Calculated properties

According to PBEsol ΔSCF on r2SCAN+rVV10 geometries, an S atom (bonded to H and C, and to Hf of the surface) of intact adsorbed EtSH on fluorinated (-111) surface of monoclinic HfO2 with 18.3 F atoms per nm² (areal coverage of 0.76 per square nanometer) (remark: its lab check passed, but had no case like this; the surface is metastable, as it has a lower form; a bond of the surface opens) has a S 2p3/2 BE (vs. E_vac of the adsorbate-free surface, one-point calibration to experiment) of 169.78 eV.
At the r2SCAN ΔSCF on r2SCAN+rVV10 geometries level, a surface Al atom (bonded to 3 O and H; 0.2 Å above the adsorbate-free surface's top heavy atom) beside reacted SiHMe3 (split into C2H7Si (on Al and O) and CH3 (on Al)) on clean (0001)-oriented α-Al2O3 surface (areal coverage of 0.73 per square nanometer) (remark: its lab check passed, but had no case like this; other products may be lower) shows a ΔBE(Al 2p3/2) vs. the substrate peak of 0.04 eV, an Al 2p3/2 XPS shift due to initial-state effects, measured from the substrate's own peak of -0.19 eV and a final-state relaxation term in BE(Al 2p3/2) − BE(substrate Al 2p3/2) of 0.23 eV.
According to LAK on r2SCAN geometries, SiGe (F-43m) with B on 3.7% of the Si sites (8.7×10²⁰ cm⁻³) (ordered alloy, periodic array of neutral dopants, at the undoped r2SCAN lattice, no spin-orbit coupling) (remark: not checked against measurements) has a scattering potential of the dopant for valence band holes (product of cell volume and r.m.s. matrix element, wave vector change 0.65 Å⁻¹, 0.43 eV from the band edge) of 15 eV Å³.
At the rev-vdW-DF2//r2SCAN+rVV10 level, the reaction Ti* + CH3OH(g) → Ti(OCH3)* + H* (on O) at a top Ti atom (originally bonded to 5 O) on pristine rutile TiO2(110) (1.15 nm^2 surface supercell) (remark: not checked against measurements; sensitive to the slab's thickness) shows a ligand uptake energy (negative = exothermic) of -1.34 eV.
According to RPBE on rescaled r2SCAN geometries, a free-standing 0.48 nm diameter [110] nanowire of Ag (Fm-3m) (3 atoms per repeat, 300 K, current along the wire) (remark: not checked against measurements) has a ballistic conductance for a Fermi level shift of -0.2 eV of 2.76 G₀, a ballistic conductance for a Fermi level shift of -0.1 eV of 2.99 G₀, a ballistic conductance for a Fermi level shift of +0.1 eV of 3.00 G₀ and a ballistic conductance for a Fermi level shift of +0.2 eV of 3.00 G₀.
According to r2SCAN+SOC, Nb5Sr2O9 (P4/mmm, #123) (crystal structure from r2SCAN) has a G/A (ballistic) across (001) of 0.0786 ×10¹⁵ S/m², a G/A (ballistic) across (100) of 0.318 ×10¹⁵ S/m², a G/A (ballistic) across (110) of 0.294 ×10¹⁵ S/m², a G/A (ballistic) across (101) of 0.301 ×10¹⁵ S/m² and a G/A (ballistic) across (111) of 0.287 ×10¹⁵ S/m².
At the r2SCAN+rVV10 level, one Mo atom adsorbed on bare NiSi(010) (Pnma, b < a and b < c) (including reactions with the surface) (remark: this method missed its lab check; it reacts with the surface, and a lower structure may well be missing; the thin slab distorts; the surface is metastable, as it has a lower form) shows an adatom binding energy E_b, free-atom reference (positive = bound) of 5.26 eV.
According to HSE06, an O vacancy in amorphous In-Ga oxide (In:Ga = 1:2) (180-atom sample no. 4) (remark: a learned potential made the glass; not checked against measurements; corrected for the glass's own relaxation) has a long-range diffusion barrier relative to the most stable site, q = +2 of 1.33 eV.